Simulation summary

[r2SCAN meta-GGA] TaW₃Si₈ (P4/mmm), neutral C interstitial defect (Cᵢ), 24-site supercell: largest shift of a host atom = 0.244 Å